Simulation summary

According to r2SCAN, interstitial hydrogen in the asymmetric Σ75 52.2° grain boundary (3 -4 0)/(2 -11 10) of body-centred cubic molybdenum (site ranked 66 of 210 by stability with a machine-learned interatomic potential (1 = most stable), 0.67 solute atoms/nm²) (remark: not checked against measurements) has a segregation energy from its most stable site in bulk Mo (negative if bound) of -0.42 eV.